Simulation summary

Within r2SCAN ΔSCF, the nearest metal to an H on metal at interstitial H (charge -1) in amorphous In-Zn-O with In:Zn = 2:1 (remark: not checked against measurements; a learned potential made the glass; some sites aren't minima in HSE06; some sites include a lasting rearrangement of the glass; most sites probably have a lower form) is found to have a 1-standard-deviation spread of the In 3d XPS chemical shift over the 17 sites at which that atom is indium of 0.17 eV.

Within PBEsol on HSE06 geometries, a complex of silver substituting for zinc and nitrogen substituting for oxygen (Ag_Zn–N_O) in wurtzite zinc oxide in P6_3mc, no. 186 (charge +1, spin 1/2, about Cs symmetry, nucleus: Ag with 1 N at 2.12 Å, 2 O at 2.32 to 2.33 Å and 1 Zn at 2.71 Å, part of the defect, 2.12 Å from the atom with the most spin) (remark: transition-metal guests' couplings missed their lab check; this charge is never the stable one; the ground state is unsure; the orbital term is left out, and may be large) is found to have an axial component b of the ¹⁰⁷Ag hyperfine tensor (A_∥ = A_iso + 2b) of 5.24 MHz.